PBE+D3(BJ) predicts that ordered Al0.25Ga0.75P (#215) has an excess enthalpy over a mechanical mixture of F-43m AlP and F-43m GaP of 2.685 meV/atom.